compound	system	method	remark	peak total electron-impact ionization cross section [Å²]
gaseous AlCl2(NEt2)	name: dichloro(diethylamido)aluminium	binary-encounter-Bethe (BEB) theory on G0W0 levels//ωB97X-D3(BJ)	this method missed its lab check	23.3